First-principles data

m-ZrO2, C_O-Si_Zr complex, charge +3, spin 1/2, on the O site with 3 Zr at a mean 2.09 Å, about C1 symmetry, nucleus: Zr with 6 O at 2.02 to 2.26 Å and 1 C at 2.73 Å, 2.73 Å from the atom with the most spin / HSE (remark: the isotropic part is numerically unsure by about 3 MHz; the isotropic part lacks core polarization) / isotropic component of the ⁹¹Zr hyperfine tensor: 14.9 MHz